Calculated properties

compound; space group; system; method; remark; result
NaCuTiS3; Pnma; Ho on Na's site; DD-RSH-CAM; "further charges may be stable; 4f levels left out"; "E(+1/+2) - E_VBM 0.87 eV; E_CBM - E(+1/+2) 0.36 eV"
NiIrPt6 intermetallic; I4/mmm; Ir-193 Moessbauer spectrometry; r2SCAN meta-GGA; -; "quadrupole splitting (QS) at the Ir site -0.83 mm/s; electric field gradient V_zz at Ir -5.41 ×10²¹ V/m²; EFG asymmetry parameter η at the Ir site 0.00"
rubidium bismuth chromium oxide (RbBiCr4O14); P21/c; Pb incorporated on the Bi sublattice (Pb_Bi), in equilibrium with the competing phases the host would decompose into; r2SCAN with HSE06 band edges; -; defect formation enthalpy with the Fermi energy at midgap 0.66 eV
BiMgVO5; P21/c; V on Mg's site; r2SCAN with HSE06 band edges; further charges may be stable; "E(+2/+3) - E_VBM 1.30 eV; E_CBM - E(+2/+3) 3.09 eV; E(+1/+2) - E_VBM 2.03 eV; E_CBM - E(+1/+2) 2.37 eV; E(0/+1) - E_VBM 3.20 eV; E_CBM - E(0/+1) 1.19 eV"